First-principles data

| Formula | Symmetry | System | Functional | Remark | Phonon frequency (below which 50% of the heat is carried) [THz] | Phonon mean free path (below which 50% of the heat is carried) [nm] |
|---|---|---|---|---|---|---|
| zinc-blende InAs | F-43m | H_As, neutral, off-site H, vacancy–interstitial-like, defect concentration 1×10²⁰ cm⁻³, 300 K, RTA | HSE06 (partly with r2SCAN force constants) + T-matrix and Boltzmann transport | the same calculation in r2SCAN missed its lab check; from a small supercell, whose images affect the defect strongly | 0.75 | 410 |
| bixbyite In2O3 | Ia-3 | Mo_In, indium site with C2 site symmetry, charge +2, 1 unpaired electron, no scattering by free carriers, 1e20 defects per cm³, 300 K, RTA | HSE06 (partly with r2SCAN force constants) + T-matrix and Boltzmann transport | the same calculation in r2SCAN missed its lab check on dopants that give free carriers; the defect's scattering is probably a little low; leaves out scattering by the defect's spin or reorientation | 1.4 | 120 |
| cubic ZnSe | - | In_Zn, BTE-RTA, T = 300 K, q = +1, n_def = 1e20 cm⁻³, carrier-phonon scattering not included | r2SCAN + T-matrix and Boltzmann transport | this method missed its lab check on dopants that give free carriers; the defect's scattering is probably a little low | 1.3 | 100 |
| w-AlN | - | Ni_Al, charge state -1, 2 unpaired electrons, free-carrier scattering neglected, defect concentration 1 × 10²⁰ cm⁻³, T = 300 K, RTA | HSE06 (partly with r2SCAN force constants) + T-matrix and Boltzmann transport | the same calculation in r2SCAN missed its lab check on dopants that give free carriers; the defect's scattering is probably a little low; leaves out scattering by the defect's spin or reorientation; from a small supercell, whose images affect the defect strongly; the force constants are rough | 6.4 | 58 |
| MgO (magnesium oxide) | Fm-3m | Al_i, BTE-RTA, T = 300 K, q = +1, n_def = 1e20 cm⁻³, carrier-phonon scattering not included | r2SCAN + T-matrix and Boltzmann transport | this method missed its lab check on dopants that give free carriers; the defect's scattering is probably a little low | 5.4 | 19 |
| ZnInGaO4 | R3m | As on O's site, ordered model, (1 Ga + 3 Zn)-coordinated O site, neutral, 1 unpaired electron, 1e20 defects/cm³, 300 K, relaxation-time approximation | HSE06 (partly with r2SCAN force constants) + T-matrix and Boltzmann transport | the same calculation in r2SCAN missed its lab check; leaves out scattering by the defect's spin or reorientation; the real, disordered material conducts heat much less well | 1.3 | 180 |
| alpha-GaN | - | Na_Ga, charge state +1, 3 unpaired electrons, free-carrier scattering neglected, defect concentration 1 × 10²⁰ cm⁻³, T = 300 K, RTA | HSE06 (partly with r2SCAN force constants) + T-matrix and Boltzmann transport | the same calculation in r2SCAN missed its lab check on dopants that give free carriers; the defect's scattering is probably a little low; leaves out scattering by the defect's spin or reorientation; the change in the bonds probably reaches beyond the atoms calculated; from a small supercell, whose images affect the defect strongly | 1.8 | 690 |
| 4H-SiC | P63mc | Pt_i, 4H polytype, defect charge 0, defect density 1e20 cm⁻³, T = 300 K, relaxation-time approx. | PBEsol (partly with r2SCAN force constants) + T-matrix and Boltzmann transport | the same calculation in r2SCAN missed its lab check; from a small supercell, whose images affect the defect strongly | 4.7 | 76 |
| wurtzite ZnO | P63mc | Ru_Zn, BTE-RTA, T = 300 K, q = +2, n_def = 1e20 cm⁻³, carrier-phonon scattering not included | r2SCAN + T-matrix and Boltzmann transport | this method missed its lab check on dopants that give free carriers; the defect's scattering is probably a little low | 2.3 | 55 |
| ZnTe (zinc telluride) | F-43m | As_Zn, BTE-RTA, T = 300 K, q = +1, n_def = 1e20 cm⁻³, carrier-phonon scattering not included | r2SCAN + T-matrix and Boltzmann transport | this method missed its lab check on dopants that give free carriers; the defect's scattering is probably a little low | 1.2 | 85 |
| corundum-type Ga2O3 | - | Mn_Ga, charge state +1, 3 unpaired electrons, free-carrier scattering neglected, defect concentration 1 × 10²⁰ cm⁻³, T = 300 K, RTA | PBEsol (partly with r2SCAN force constants) + T-matrix and Boltzmann transport | the same calculation in r2SCAN missed its lab check on dopants that give free carriers; the defect's scattering is probably a little low; leaves out scattering by the defect's spin or reorientation | 2.5 | 66 |
| zinc-blende GaAs | - | Ta_i, charge state +2, 3 unpaired electrons, free-carrier scattering neglected, defect concentration 1 × 10²⁰ cm⁻³, T = 300 K, RTA | PBEsol (partly with r2SCAN force constants) + T-matrix and Boltzmann transport | the same calculation in r2SCAN missed its lab check on dopants that give free carriers; the defect's scattering is probably a little low; leaves out scattering by the defect's spin or reorientation | 1.2 | 200 |
| beta-Si3N4 | P63/m | Pb_Si, 1e20 neutral defects per cm³ at 300 K, in the relaxation time approximation | HSE06 (partly with r2SCAN force constants) + T-matrix and Boltzmann transport | the same calculation in r2SCAN missed its lab check; this method makes the pure crystal's conductivity far too high | 5.9 | 39 |
| wurtzite InN | P63mc | Ta_In, BTE-RTA, T = 300 K, q = +2, n_def = 1e20 cm⁻³, carrier-phonon scattering not included | PBEsol (partly with r2SCAN force constants) + T-matrix and Boltzmann transport | the same calculation in r2SCAN missed its lab check on dopants that give free carriers; the defect's scattering is probably a little low; from a small supercell, whose images affect the defect strongly; the host's gap nearly or wholly closes in this functional | 1.8 | 280 |
| rutile SnO2 | - | Mg_i, BTE-RTA, T = 300 K, q = +2, n_def = 1e20 cm⁻³, carrier-phonon scattering not included | r2SCAN + T-matrix and Boltzmann transport | this method missed its lab check on dopants that give free carriers; the defect's scattering is probably a little low | 2.4 | 95 |
| zinc-blende GeSi | - | Fe_Si, ordered structure, charge state -2, 4 unpaired electrons, phonon-carrier scattering neglected, defect concentration 1×10²⁰ cm⁻³, T = 300 K, RTA | PBEsol (partly with r2SCAN force constants) + T-matrix and Boltzmann transport | the same calculation in r2SCAN missed its lab check on dopants that give free carriers; leaves out scattering by the defect's spin or reorientation; the real, disordered material conducts heat much less well; sensitive to a small gap between the defect's levels | 1.2 | 890 |